Calculated properties

Al4Pt2Co (0001) surface (space group R-3m), 20.3 Å film / HSEsol+SOC (remark: doubtful: the average over energy may be far from the value at the Fermi level itself, and can even change the other way) / mean density of states in a window of roughly ±0.2 eV centred on EF 0.133 states/eV per atom
Ag2AuIn (space group P3m1), (11-20) surface, 6.0 Å film / WC (remark: doubtful) / mean density of states in a window of roughly ±0.2 eV centred on EF 0.353 states/eV per atom
CaNiGa4 (space group Pmma), (001) surface, 13.6 Å film / BEEF-vdW / mean density of states in a window of roughly ±0.2 eV centred on EF 0.333 states/eV per atom
Mo4W3Nb4 (110) surface (space group C2/m), 4.4 Å film / PBEsol / mean density of states in a window of roughly ±0.2 eV centred on EF 1.169 states/eV per atom